Computed values

PdNi4Cu3 (P2/c), Pt substituting for Pd, 1 in 4 by r2SCAN → density of states within about 0.4 eV of the Fermi level 0.859 states/eV per atom, net spin moment of the cell 11.1 μB, largest spin moment on one atom 0.724 μB